[r2SCAN+SOC] Ta6WIr5 in Cmmm: computed bandgap energy = 0.00 eV
[hybrid DFT (HSE06)] Cu2AlGaS4 in I-4, 1 + 1 superlattice: computed bandgap energy = 2.64 eV